| compound | case | functional | largest harmonic wavenumber [1/cm] |
|---|---|---|---|
| aqueous [Pt(C3H4N2)2(H2O)2]²⁺ | square planar, singlet, ligand bound by 2 ring N, protonated at ring N ×2; ligand, in any protonation state: imidazole | B3LYP-D4/C-PCM with no outer waters | 3773 |
| [Ag(CH2N5)2]- (solvent: water) | linear, singlet, ligand bound by 2 ring N; ligand, in any protonation state: 5-aminotetrazolate | B3LYP-D4/C-PCM with no outer waters | 3650 |